Calculated properties

Calculations on the etch step (*Ge)(*GeH)2Ge• + CH3Cl(g) → (*Ge)(*GeH)2GeCl + CH3(g) (the dangling bond taking Cl from CH3Cl) on Ge(110) with a single hydrogen atom chemisorbed on each first-layer germanium atom (1.36 nm² slab model) with transition-state theory on rev-vdW-DF2//r²SCAN+rVV10 (remark: r2SCAN+rVV10 missed its lab check on barriers; semilocal DFT tends to lower or remove radicals' barriers) yield a log10 of the rate of crossing the barrier in s⁻¹ (from the gas at 1 Torr, per free site, 25 °C) of 0.4, a log10 of the rate of crossing the barrier in s⁻¹ (from the gas at 1 Torr, per free site, 250 °C) of 1.8, a log10 of the rate of crossing the barrier in s⁻¹ (from the gas at 1 Torr, per free site, 600 °C) of 2.9, a log10 of the rate constant of crossing the barrier in s⁻¹ (from the adsorbed state, 25 °C) of 6.3 and a log10 of the rate constant of crossing the barrier in s⁻¹ (from the adsorbed state, 250 °C) of 9.0. Calculations on a thermal ALD recipe for Ru on Ru(10-11) (pulse order: CpRu(CO)2C2H5, O3, H2) (doses: 10 Pa for 2 s then 100 Pa for 10 s then 100 Pa for 10 s, with 5 s purges) with a mean-field microkinetic model on rev-vdW-DF2 (worse than guessing on published processes) (remark: this model missed its lab check; the model has no sink for the precursor's carbon, so any that stays limits growth; saturation is unsure, as dense layers rebuild the surface; rests on which adsorbates are assumed to crowd each other; the precursor may go on decomposing, so the real window may end far lower; the film may be impure) yield a lowest temperature of the ALD window (scanned from 50 to 400 °C) of 175 °C. Calculations on an In atom (bonded to 5 O; 3.01 Å from the defect) at an O vacancy holding one H (charge +1; as H on metal; the missing O was bonded to 3 In and 1 Zn; nearest metals In at 2.2 Å, In at 2.5 Å, Zn at 2.5 Å, In at 2.5 Å and In at 3.0 Å) in amorphous oxide with a metal composition of In:Ga:Zn = 1:3:6 with r²SCAN (remark: not checked against measurements; a learned potential made the glass; without the cell's charged background, about 0.2 eV higher per unit of positive charge; with the core hole its sign may differ) yield an initial-state In 1s binding-energy shift (relative to its element's mean in the defect-free film) of -0.19 eV and an initial-state In 1s binding-energy shift (relative to the same atom without the defect) of -0.13 eV. Calculations on a C atom (in C6H18HfN3; bonded to 3 H and N; one of 6 alike) of reacted Hf(NMe2)4 (split into C6H18HfN3 (on O and Ti) and C2H6N (on Ti)) on clean (110) face of TiO2 in the rutile structure (0.87 nm⁻² coverage) with r²SCAN on r²SCAN+rVV10 geometries (remark: other products may be lower) yield a Bader charge of C (ground state) of 0.32 e, a Bader charge of C (with the core hole, counting its charge) of -0.80 e, an adsorbate's gain of Bader electrons with the core hole (which overstates the charge transfer) of 0.20 and a range of the initial-state C 1s shifts over the like atoms (highest less lowest) of 0.52 eV. With LC-ωPBE-D3(BJ)/SMD//B3LYP-D4, we obtain for the wet-etch step in which aqueous F⁻ breaks the Si-O bond of the SiO2 cluster model Si(OSiH3)F2-OSiH3 (2 extra explicit H2O, [etchant] = 1 M, associative pathway) (remark: this method missed its lab check) a Gibbs energy of the product complex relative to the separated reactants (25 °C) of -10.3 kJ/mol. With HSE06 ΔSCF on r²SCAN geometries, we obtain for lanthanum at the zirconium position paired with nitrogen at the oxygen position (LaZr–NO) in monoclinic zirconium(IV) oxide (charge 0, on the O site with 4 Zr at 2.15 to 2.27 Å, atom: Zr with 6 O at 2.02 to 2.35 Å and 1 N at 2.11 Å, 2.1 Å from the defect) (remark: such values missed their lab check, which had only other elements) a core-level Zr 3d binding-energy shift (relative to the perfect crystal) of -0.37 eV. Calculations on molybdenum diffusion via vacancies in iridium(IV) oxide (IrO2) in P4_2/mnm, No. 136 (occupying the Ir lattice site, associated with a missing Ir atom) with r²SCAN (remark: this method missed its lab check; a lower path may be missing) yield an activation energy of diffusion at a fixed vacancy concentration of 4.05 eV. Calculations on yttrium at the aluminum position paired with yttrium at the aluminum position (YAl–YAl) in corundum (aluminum(III) oxide) (charge -1, spin 1/2, about C1 symmetry, nucleus: O with 4 Al at 1.91 to 2.06 Å, 3.05 Å from the atom with the most spin) with PBEsol on HSE06 geometries yield an isotropic ¹⁷O hyperfine coupling a of -34.8 MHz, an axial ¹⁷O hyperfine coupling b (A∥ = a + 2b) of -0.49 MHz, a quadrupole coupling eQVzz/h of ¹⁷O of 1.28 MHz and a net spin on the atom (in its Voronoi cell) of 0.020 electrons. Calculations on an O atom (bonded to 2 In and 1 Zn at 1.94 to 2.11 Å) in melt-quenched amorphous InGaZnO4 (quench rate 3 K/ps) (quenched, defect-free, sample ID 6) with r²SCAN with semicore states (remark: such values missed their lab check; a learned potential made the glass) yield a quadrupole coupling C_Q of ¹⁷O of 5.44 MHz. With rev-vdW-DF2, we obtain for the bond-breaking step that turns adsorbed HfH(NH2)Cl2 into adsorbed HfH(NH2)Cl plus chlorine adatom on Hf/N-terminated HfN(100) a Hf-Cl distance in the transition state (breaking bond) of 3.78 Å, a magnitude of the transition state's imaginary frequency (rigid slab) of 44 cm-1, a net Bader charge on the adsorbate in the transition state of -1.07 e and a zero-point correction to the forward barrier of -0.02 eV. With HSE, we obtain for scandium at the hafnium position paired with yttrium at the hafnium position (ScHf–YHf) in monoclinic hafnium(IV) oxide in P2_1/c, No. 14 (charge -1, spin 1/2, about C1 symmetry, nucleus: O with 2 Hf at 2.02 to 2.04 Å and 1 Y at 2.29 Å, 2.7 Å from the atom with the most spin) (remark: this charge is never the stable one) a net p spin on the atom (in its PAW sphere) of 0.052 electrons. With PBEsol on r²SCAN geometries, we obtain for the recoil ejection of GeCl from the surface of Si0.5Ge0.5(100)-(2×1), with one H on each dimer atom, then modified (H replaced by Cl: 4.9 per nm²) (kick along the outward normal to the group GeCl as a whole, which has 2 Ge-Si and 1 Ge-Ge bonds to the surface and whose Ge lies 2.10 Å below the highest atom, 1.22 nm² cell at 0 K) (remark: not checked against measurements) a frozen-atom removal energy (to take neutral GeCl far away with every atom frozen) of 5.18 eV. With ωB97M-V/C-PCM//B3LYP-D4 with no outer waters and a literature proton hydration energy, we obtain for the aqueous equilibrium [Pb(C3H2O4)(H2O)3] ⇌ [Pb(C3H2O4)(OH)(H2O)2]⁻ + H⁺ (ligand, in any protonation state: malonate) (remark: the same calculation in ωB97M-V/SMD missed its lab check) a pKa at 25 °C of 7.2. Calculations on the band of the antisymmetric deformation of CH3 bonded to C (mixed with the antisymmetric deformation of CH3 bonded to N; scissor of CH2 bonded to C and N; 5 modes per cell) at the reacting site before the step (O)2Hf(NEtMe)2* + H2O → (O)2Hf(NEtMe)(OH)* + HNEtMe (earlier: Hf(NEtMe)4 binds at O-H and loses NEtMe as HNEtMe, then the grafted group loses NEtMe as HNEtMe to another O-H) on amorphous SiO2 surface carrying 4.1 × 10¹⁴ OH/cm² (A_cell = 1.5 nm²) with rev-vdW-DF2 (remark: such values missed their lab check in r2SCAN+rVV10; one small patch, and a learned potential made the glass) yield a harmonic wavenumber (intensity-weighted mean) of 1444 cm-1. With harmonic transition-state theory on rev-vdW-DF2, we obtain for Ta(CH3O)4(NH2)(ads) → Ta(CH3O)4(NH)(ads) + H(ads) on ε-TaN(10-11) (N termination) (remark: this method missed its lab check on barriers) a log10 of the backward rate constant in s⁻¹ (300 °C, per site at unit coverages) of -4.5. With rev-vdW-DF2, we obtain for Rh(CH2CHCH2)(CO)2 adsorbed on Si-terminated MnP-type RhSi(011) (axes b < a < c) precovered with 7.6 I per nm² (lateral cell area: 1.58 nm²) (remark: this method missed its lab check on clean surfaces; an adsorbed state may be short-lived) an adsorption energy (negative if bound) of -0.58 eV. Calculations on Na/W(100) (single adatom) with transition-state theory on PBEsol with r²SCAN+rVV10's prefactor (remark: the same calculation in r2SCAN+rVV10 missed its lab check on barriers; only a scale, as the barrier is under 3 kT) yield a rate per path of hopping in the second easiest direction (400 °C) of 1.2e+11 s⁻¹. Calculations on an ordered monolayer of the alkyne C6H10 (R-C≡CH → RCC* + ½ H2, R = butyl) on unmodified tantalum (110) (coverage 5.21 molecules nm⁻², 2 per surface cell) with rev-vdW-DF2 (remark: this kind of calculation missed its lab check; such tilts were far too large) yield a mean tilt of the tails from the surface normal of 29 degrees. With r²SCAN ΔSCF on r²SCAN+rVV10 geometries, we obtain for a C atom (in C2H5; bonded to 2 H and C, and to Al of the surface) of reacted GaEt3 (split into C4H10Ga (on Al and N) and C2H5 (on Al)) on bare AlN(10-10) (coverage 1.08 per nm²) (remark: not checked against measurements; other products may be lower) a core-level C 1s binding-energy shift (relative to C bonded to 2 H, C and Ga in gaseous GaEt3) of -1.77 eV, an initial-state part of the C 1s shift (relative to C bonded to 2 H, C and Ga in gaseous GaEt3) of -0.79 eV and a final-state (screening) part of the C 1s shift (relative to C bonded to 2 H, C and Ga in gaseous GaEt3) of -0.98 eV. Calculations on a bilayer of GaSe-type GaInSe2 (Se-In-Ga-Se from the bottom) on GaSe-type GaInSe2 (Se-Ga-In-Se from the bottom) in AbbA AbbA stacking (sites lettered from the bottom, anions in capitals) with DFT-LDA (remark: not checked against measurements) yield an energy relative to AbbA BccB stacking of 64.65 meV per unit cell and an interlayer spacing between the facing atomic planes of 3.687 Å. Calculations on Hg on Si's site in beta-Si3N4 in P63/m (charge +1, spin 3/2, about C1 symmetry, nucleus: Hg with 4 N at 2.04 to 2.15 Å, part of the defect, 2.13 Å from the atom with the most spin) with r²SCAN on HSE06 geometries (remark: the ground state is unsure; the isotropic part lacks core polarization) yield an isotropic ¹⁹⁹Hg hyperfine coupling a of -401 MHz and an axial ¹⁹⁹Hg hyperfine coupling b (A∥ = a + 2b) of 15.7 MHz. Calculations on the aqueous oxidation of the Si-H bond of SiH(NH2)2-H (a cluster model of hydrogen-rich nitride or polysilazane) by H2O2 (3 further explicit waters, etchant at 1 mol/L, multistep oxidation) with LC-ωPBE-D3(BJ)/SMD//B3LYP-D4 (remark: this method missed its lab check) yield a Gibbs energy of the reactant complex relative to the separated reactants (25 °C) of 20.5 kJ/mol, a Gibbs energy of the first transition state relative to the separated reactants (Si-O forms and 2 H transfers, 25 °C) of 61.2 kJ/mol, a Gibbs energy of the first intermediate relative to the separated reactants (adduct, 25 °C) of 46.1 kJ/mol, a Gibbs energy of the second intermediate relative to the separated reactants (adduct, 25 °C) of -10.2 kJ/mol, a Gibbs energy of the third transition state relative to the separated reactants (Si-O forms and H transfer, 25 °C) of 42.6 kJ/mol and a Gibbs energy of the third intermediate relative to the separated reactants (adduct, 25 °C) of 20.7 kJ/mol. With LAK on r²SCAN geometries, we obtain for a Ga atom (bonded to 4 O; to 5 O without the defect; 2.33 Å from the defect) at an O vacancy (charge 0; the missing O was bonded to 3 Ga; nearest metals Ga at 1.4 Å, Ga at 1.7 Å, Ga at 2.3 Å, Ga at 3.0 Å and Ga at 3.6 Å) in amorphous Ga2O3 (a-Ga2O3) (remark: such values missed their lab check; a learned potential made the glass) a quadrupole coupling C_Q of ⁷¹Ga of 14.2 MHz. Calculations on copper at the aluminum position (CuAl) in rhombohedral lanthanum aluminium oxide (total magnetization (μB): 1 for q = -1, 0 for q = -2) with r²SCAN (remark: such barriers missed their lab check, and real ones can be far lower) yield a classical capture barrier from the configuration-coordinate curves (electron capture at charge -1) of 0.00 eV, a Marcus capture barrier (electron capture at charge -1) of 0.00 eV and a Marcus capture barrier (hole capture at charge -2) of 1.50 eV.